Computed values

formula & case & functional & remark & principal ²⁷Al hyperfine value (smallest in size) [MHz] & principal ²⁷Al hyperfine value (middle in size) [MHz] & principal ²⁷Al hyperfine value (largest in size) [MHz] \\
\hline
alpha-Al$_2$O$_3$ & N$_{\mathrm{O}}$–N$_{\mathrm{O}}$ center, charge +1, spin 1/2, about C1 symmetry, nucleus: Al with 5 O at 1.85 to 1.97 Å and 1 N at 2.04 Å, 2.04 Å from the atom with the most spin & HSE06 & the isotropic part lacks core polarization & -6.39 & -10.9 & -11.4 \\